DFT results

- YRu2Si2 (space group I4/mmm), J ∥ [100] on (001), single crystal, Fuchs-Sondheimer-type diffuse surfaces with p = 0: r2SCAN + a Boltzmann size-effect model (remark: not checked against measurements; its bulk resistivity comes from a calculation that missed its lab check) film resistivity ρ at t = 5 nm, T = 295 K 33.9 μΩ cm, film resistivity ρ at t = 10 nm, T = 295 K 26.5 μΩ cm, film resistivity ρ at t = 20 nm, T = 295 K 22.4 μΩ cm
- reaction Al(iPr-amd)Cl* → AlCl* + iPr-amd* on Al/Co-terminated CoAl(110), iPr-amd: N,N'-diisopropylacetamidinate: harmonic transition-state theory on rev-vdW-DF2 (remark: this method missed its lab check on barriers) log10 of the backward rate constant in site⁻¹ s⁻¹ at 300 °C and unit coverages 9.0
- amorphous SiO2 with 4.1 OH per nm², reaction O-[C4H12NSi]* + Hf(NO3)4 → O-Hf(NO3)3* + [C4H12NSi]NO3 at a full inhibitor layer of bis(dimethylamino)dimethylsilane (bound by SiMe2(NMe2)2 + H* → SiC4H12N* + C2H7N; 2.1 per nm²), less one molecule per cell,, 1.45 nm² cell, gas at 10 Pa: transition-state theory on r2SCAN+rVV10 (remark: not checked against measurements; one patch of a glass that a learned potential made; the reference layer relaxed to a lower form; the slab has a lower form; with estimated vibrations) log10 of the frequency factor for reaction of the adsorbed molecule in s⁻¹ at 250 °C 11.1, decadic logarithm of the rate coefficient in s⁻¹ for reaction out of the adsorbed state at 250 °C -7.6
- gas-phase DEA reaction PH2F + e⁻ → PH2⁻ + F: ωB97M-V//ωB97X-D3(BJ) (remark: not checked against measurements) thermochemical reaction threshold ΔE(0 K) 3.57 eV